Compound & Case & Method & Remark & Thermodynamic energy threshold E_thr at 0 K [eV] \\
\hline
electron-attachment-induced fragmentation of vapor-phase ClO₃F into ClO₃⁻ and neutral F & - & CCSD(T)//ωB97X-D3(BJ) & not checked against measurements & -1.41 \\
gas-phase dissociative ionization e⁻ + EtNH2 → C2H5 + NH2⁺ + 2 e⁻ & parent molecule: ethylamine & ωB97M-V//ωB97X-D3(BJ) & - & 14.70 \\